With HSE06 on r2SCAN geometries, we obtain for a Ga atom (bonded to 4 O; 2.17 Å from the defect) at an O vacancy (charge +2; the missing O was bonded to 1 Ga and 2 Zn; nearest metals Zn at 1.9 Å, Ga at 2.2 Å, Zn at 2.6 Å, Ga at 3.2 Å and Ga at 3.9 Å) in amorphous Ga-Zn-O with Ga:Zn = 1:2 (remark: such values missed their lab check; a learned potential made the glass; includes a lasting rearrangement of the glass) a NQCC C_Q for Ga-71 of 22.8 MHz. Calculations on a Ga atom (bonded to 4 O; 3.95 Å from the defect) at an O vacancy holding one H (charge -1; as H on metal; the missing O was bonded to 2 In and 1 Ga; nearest metals Ga at 1.9 Å, In at 2.3 Å, In at 2.5 Å, In at 3.6 Å and Ga at 3.7 Å) in amorphous In-Ga-O with In:Ga = 1:1 with LAK on r2SCAN geometries (remark: such values missed their lab check; a learned potential made the glass; it may ionize in a larger cell; metals trap two of the electrons, and in HSE06 such forms are almost never as stable as charge +1) yield a NQCC C_Q for Ga-71 of -20.7 MHz. Calculations on a Ga atom (bonded to 4 O; 3.47 Å from the defect) at interstitial H (charge -1; as a hydroxyl; nearest metals Ga at 2.4 Å, Ga at 2.5 Å, Ga at 2.6 Å, Ga at 2.8 Å and Zn at 3.0 Å) in amorphous Ga-Zn-O with Ga:Zn = 2:1 with r2SCAN meta-GGA (remark: such values missed their lab check; a learned potential made the glass; metals trap two of the electrons; includes a lasting rearrangement of the glass) yield a NQCC C_Q for Ga-71 of 14.1 MHz and an EFG asymmetry parameter η of 0.16. With LAK on r2SCAN geometries, we obtain for a Ga atom (bonded to 4 O; to 5 O without the defect; 3.51 Å from the defect) at an O vacancy holding two H (charge 0; as two H on metals; the missing O was bonded to 3 Ga; nearest metals Ga at 1.7 Å, Ga at 1.9 Å, Ga at 2.0 Å, Ga at 3.2 Å and Zn at 3.2 Å) in amorphous Ga-Zn oxide (Ga:Zn = 5:1) (remark: such values missed their lab check; a learned potential made the glass; includes a lasting rearrangement of the glass) a NQCC C_Q for Ga-71 of 21.1 MHz. With LAK on r2SCAN geometries, we obtain for a Ga atom (bonded to 5 O at 1.84 to 2.03 Å) in amorphous In-Ga-Zn-O (In:Ga:Zn = 1:4:1) (pristine, quenched model 4) (remark: such values missed their lab check; a learned potential made the glass) a NQCC C_Q for Ga-71 of -8.3 MHz. With r2SCAN meta-GGA, we obtain for a Ga atom (bonded to 4 O; 2.88 Å from the defect) at interstitial H (charge +1; as a hydroxyl; nearest metals Ga at 2.4 Å, Zn at 2.6 Å, Ga at 2.7 Å, Ga at 2.9 Å and Zn at 3.0 Å) in amorphous In-Ga-Zn-O (In:Ga:Zn = 1:3:2) (remark: such values missed their lab check; a learned potential made the glass) a NQCC C_Q for Ga-71 of 16.3 MHz and an EFG asymmetry parameter η of 0.72. Calculations on a Ga atom (neighbours O at 1.81, 1.83, 1.84 and 1.86 Å; nearest metal Ga at 3.01 Å; 2.16 Å from the defect) at interstitial H (charge +1; as a hydroxyl; nearest metals Ga at 2.2 Å, Ga at 2.5 Å, In at 2.6 Å, Ga at 2.8 Å and Ga at 3.0 Å) in amorphous In-Ga-O with In:Ga = 1:5 with HSE06 on r2SCAN geometries (remark: such values missed their lab check; a learned potential made the glass) yield a NQCC C_Q for Ga-71 of -13.6 MHz and an EFG asymmetry parameter η of 0.75. Calculations on a Ga atom (bonded to 4 O; 3.26 Å from the defect) at an O vacancy holding one H (charge -1; as H on metal; the missing O was bonded to 1 Ga and 2 Zn; nearest metals Zn at 1.6 Å, Ga at 1.7 Å, Zn at 2.1 Å, Zn at 3.2 Å and Ga at 3.3 Å) in amorphous In-Ga-Zn-O (In:Ga:Zn = 1:1:2) with HSE06 on r2SCAN geometries (remark: such values missed their lab check; a learned potential made the glass; it may ionize in a larger cell; metals trap two of the electrons, and in HSE06 such forms are almost never as stable as charge +1; the sign means little, as η is near 1) yield a NQCC C_Q for Ga-71 of 8.3 MHz. With r2SCAN meta-GGA, we obtain for a Ga atom (bonded to 4 O; 3.98 Å from the defect) at an O vacancy (charge +2; the missing O was bonded to 4 In; nearest metals In at 2.3 Å, In at 2.3 Å, In at 2.5 Å, In at 2.7 Å and Ga at 3.8 Å) in amorphous In-Ga-O with In:Ga = 2:1 (remark: such values missed their lab check; a learned potential made the glass) a NQCC C_Q for Ga-71 of -15.5 MHz and an EFG asymmetry parameter η of 0.62. With LAK on r2SCAN geometries, we obtain for a Ga atom (bonded to 4 O; 3.29 Å from the defect) at an O vacancy with one H 2.2 Å away (charge -1; as H on metal; the missing O was bonded to 1 In, 1 Ga and 1 Zn; the metals nearest to the vacant site are In at 1.6 Å, Ga at 1.7 Å, Zn at 2.5 Å, Zn at 2.7 Å and Ga at 3.7 Å) in amorphous-phase InGaZnO₄ (remark: such values missed their lab check; a learned potential made the glass; metals trap two of the electrons, and in HSE06 such forms are almost never as stable as charge +1) a NQCC C_Q for Ga-71 of 9.1 MHz. With r2SCAN meta-GGA, we obtain for a Ga atom (bonded to 5 O; 3.78 Å from the defect) at an O vacancy (charge +2; the missing O was bonded to 3 Ga; nearest metals Ga at 1.7 Å, Ga at 2.1 Å, Ga at 2.8 Å, Ga at 3.1 Å and Ga at 3.6 Å) in amorphous-phase Ga₂O₃ (remark: such values missed their lab check; a learned potential made the glass; includes a lasting rearrangement of the glass) a NQCC C_Q for Ga-71 of -19.1 MHz and an EFG asymmetry parameter η of 0.76. Calculations on a Ga atom (bonded to 4 O; to 5 O without the defect; 2.27 Å from the defect) at an O vacancy holding one H (charge +1; as H on metal; the missing O was bonded to 3 Ga; nearest metals Ga at 1.9 Å, Ga at 2.3 Å, Ga at 2.7 Å, Ga at 2.9 Å and Ga at 2.9 Å) in amorphous In-Ga oxide (In:Ga = 1:2) with LAK on r2SCAN geometries (remark: such values missed their lab check; a learned potential made the glass) yield a NQCC C_Q for Ga-71 of 24.6 MHz. Calculations on a Ga atom (bonded to 4 O; 2.79 Å from the defect) at interstitial H (charge +1; as a hydroxyl; nearest metals Zn at 2.4 Å, In at 2.5 Å, Zn at 2.7 Å, In at 2.8 Å and Ga at 2.8 Å) in amorphous In-Ga-Zn oxide (In:Ga:Zn = 3:1:2) with HSE06 on r2SCAN geometries (remark: such values missed their lab check; a learned potential made the glass) yield a NQCC C_Q for Ga-71 of 13.0 MHz. With r2SCAN with semicore states, we obtain for a Ga atom (bonded to 5 O at 1.85 to 2.17 Å) in amorphous In-Ga-Zn oxide (In:Ga:Zn = 2:1:2) (defect-free, quenched sample 5) (remark: such values missed their lab check; a learned potential made the glass) a NQCC C_Q for Ga-71 of -19.0 MHz. With r2SCAN meta-GGA, we obtain for a Ga atom (bonded to 4 O; to 5 O without the defect; 2.84 Å from the defect) at interstitial H (charge +1; as a hydroxyl; nearest metals Ga at 2.3 Å, Ga at 2.6 Å, In at 2.7 Å, Ga at 2.8 Å and In at 3.0 Å) in amorphous In-Ga-Zn-O (In:Ga:Zn = 1:2:1) (remark: such values missed their lab check; a learned potential made the glass) a NQCC C_Q for Ga-71 of 14.7 MHz and an EFG asymmetry parameter η of 0.22. Calculations on a Ga atom (bonded to 5 O; 3.25 Å from the defect) at an O vacancy (charge 0; the missing O was bonded to 2 In and 2 Ga; nearest metals Ga at 1.6 Å, In at 1.8 Å, In at 2.5 Å, Ga at 2.8 Å and Zn at 2.9 Å) in amorphous In-Ga-Zn-O (In:Ga:Zn = 2:3:1) with r2SCAN meta-GGA (remark: such values missed their lab check; a learned potential made the glass) yield a NQCC C_Q for Ga-71 of -16.6 MHz and an EFG asymmetry parameter η of 0.77. With HSE06 on r2SCAN geometries, we obtain for a Ga atom (bonded to 5 O; 3.87 Å from the defect) at interstitial H (charge -1; as a hydroxyl; nearest metals Zn at 2.4 Å, Zn at 2.4 Å, Ga at 2.8 Å, In at 2.9 Å and Ga at 3.0 Å) in amorphous In-Ga-Zn-O (In:Ga:Zn = 2:1:1) (remark: such values missed their lab check; a learned potential made the glass; it may ionize in a larger cell; metals trap two of the electrons, and in HSE06 such forms are almost never as stable as charge +1) a NQCC C_Q for Ga-71 of 22.8 MHz. Calculations on a Ga atom (bonded to 4 O at 1.83 to 1.88 Å) (the 3rd highest in coupling of 3 such) in amorphous Ga-Zn oxide (Ga:Zn = 1:1) (defect-free, quenched sample 6) with r2SCAN with semicore states (remark: such values missed their lab check; a learned potential made the glass) yield a NQCC C_Q for Ga-71 of -19.2 MHz. Calculations on a Ga atom (bonded to 4 O; 3.33 Å from the defect) at interstitial H (charge -1; as H on metal; nearest metals Zn at 1.6 Å, Zn at 1.7 Å, Zn at 2.8 Å, Zn at 2.8 Å and Ga at 2.9 Å) in amorphous In-Ga-Zn oxide (In:Ga:Zn = 1:3:6) with LAK on r2SCAN geometries (remark: such values missed their lab check; a learned potential made the glass; usually not the lowest form at this charge; includes a lasting rearrangement of the glass) yield a NQCC C_Q for Ga-71 of 18.6 MHz. With HSE06 on r2SCAN geometries, we obtain for a Ga atom (bonded to 4 O; 3.07 Å from the defect) at an O vacancy holding one H (charge +1; as H on metal; the missing O was bonded to 1 In, 1 Ga and 1 Zn; nearest metals Ga at 1.8 Å, In at 2.1 Å, Zn at 2.3 Å, Ga at 3.1 Å and In at 3.7 Å) in amorphous In-Ga-Zn oxide (In:Ga:Zn = 3:2:1) (remark: such values missed their lab check; a learned potential made the glass) a NQCC C_Q for Ga-71 of -21.9 MHz.